rhombohedral Al7Ag2Y2Sr [#166], Ga_Al defect (7-fold site), 1 out of 28 by HSEsol => density of states N(E) averaged over approximately EF ± 0.4 eV 0.322 states/eV per atom
orthorhombic MoZrSi4C6 [#25], Sc_Zr defect, 1 out of 4 by r2SCAN+rVV10 => density of states N(E) averaged over approximately EF ± 0.4 eV 0.192 states/eV per atom
monoclinic Ni2PdCoSi4 [#6], Pt_Ni defect (6-fold site), doped with 12.5% platinum by mBEEF => density of states N(E) averaged over approximately EF ± 0.4 eV 0.259 states/eV per atom
hexagonal Cu3SrGe2 [#194] by GGA-PBEsol => density of states N(E) averaged over approximately EF ± 0.4 eV 0.384 states/eV per atom
monoclinic Sn2TiWS8 [#12] by r2SCAN+SOC => density of states N(E) averaged over approximately EF ± 0.4 eV 0.386 states/eV per atom
SnTe2 [P63mc], Bi substituting for Sn, 1 in 8 by vdW-DF3-opt1 => density of states N(E) averaged over approximately EF ± 0.4 eV 0.604 states/eV per atom
rhombohedral Ga4Mn [#166], Si_Ga defect, 1 out of 24 by HSE => density of states N(E) averaged over approximately EF ± 0.4 eV 0.239 states/eV per atom, total spin magnetic moment of the cell 0.000 μB, max. atomic spin moment ms 2.962 μB
triclinic GaMg [#2] by GGA-PBEsol => density of states N(E) averaged over approximately EF ± 0.4 eV 0.321 states/eV per atom
monoclinic Ti5Te8 [#12] by TASK => density of states N(E) averaged over approximately EF ± 0.4 eV 0.702 states/eV per atom
Ca2Pt3Sb [R-3m], neutral Sb-on-Pt antisite, 24-atom cell by MS2 => density of states N(E) averaged over approximately EF ± 0.4 eV 0.391 states/eV per atom
tetragonal CoRuSc4 [#97], neutral Vac_Co defect, calculated in a cell of 24 atoms by HSE03 => density of states N(E) averaged over approximately EF ± 0.4 eV 0.854 states/eV per atom
hexagonal Zr2Hf3Sc [#189], neutral Vac_Zr defect, calculated in a cell of 48 atoms by MS-PBEl => density of states N(E) averaged over approximately EF ± 0.4 eV 0.926 states/eV per atom
monoclinic AgZnPd10 [#12] by optB86b-vdW => density of states N(E) averaged over approximately EF ± 0.4 eV 1.292 states/eV per atom
hexagonal IrSr3N3 [#176], neutral O_i defect, calculated in a cell of 28 atoms by GGA-PBEsol => density of states N(E) averaged over approximately EF ± 0.4 eV 0.579 states/eV per atom
tetragonal Ti2CoSi2 [#127] by HSE12s => density of states N(E) averaged over approximately EF ± 0.4 eV 0.319 states/eV per atom
HfZrV4 [F-43m], Na substituting for Hf, 1 in 4 by LDA => density of states N(E) averaged over approximately EF ± 0.4 eV 1.521 states/eV per atom
tetragonal CrN [#87], Fe_Cr defect, 1 out of 12 by HSE12 (remark: doubtful: the cell isn't fully relaxed) => density of states N(E) averaged over approximately EF ± 0.4 eV 0.185 states/eV per atom
cubic Zn4TiZr [#216], neutral Vac_Zr defect, calculated in a cell of 24 atoms by AM05 => density of states N(E) averaged over approximately EF ± 0.4 eV 0.873 states/eV per atom, spin polarisation in the vicinity of the Fermi level -3.14 %, max. atomic spin moment ms 0.683 μB
orthorhombic Al6Mn, Li_Al defect (site 1 of 3), 1 out of 24 by HSE => density of states N(E) averaged over approximately EF ± 0.4 eV 0.227 states/eV per atom
monoclinic VBa2O4 [#14], P_O defect (site 3 of 4), 1 out of 16 by GGA-PBEsol => density of states N(E) averaged over approximately EF ± 0.4 eV 0.377 states/eV per atom, spin polarisation in the vicinity of the Fermi level 76.92 %, total spin magnetic moment of the cell 3 μB, max. atomic spin moment ms 0.557 μB
tetragonal NiSc2Mg [#123], neutral Sc_Ni defect, calculated in a cell of 32 atoms by HISS => density of states N(E) averaged over approximately EF ± 0.4 eV 0.516 states/eV per atom
tetragonal Ga2Pt9Nb [#123] by v2-sregTM => density of states N(E) averaged over approximately EF ± 0.4 eV 0.451 states/eV per atom
tetragonal Al3Cu2Ru [#123], neutral Vac_Al defect (8-fold site), calculated in a cell of 24 atoms by optB88-vdW (remark: doubtful) => density of states N(E) averaged over approximately EF ± 0.4 eV 0.278 states/eV per atom
orthorhombic Mo2W3Ta3 [#38], vanadium incorporated on the tantalum sublattice (next to 2 Mo, 2 Ta and 4 W), 1 out of 12 by HSE => density of states N(E) averaged over approximately EF ± 0.4 eV 0.516 states/eV per atom